According to r2SCAN+U, Sr2TiMoO6 [C2/m] has a nearest neighbours (Ti–O) of 1.95 Å, a nearest neighbours (Mo–O) of 1.99 Å and a nearest neighbours (Sr–O) of 2.61 Å.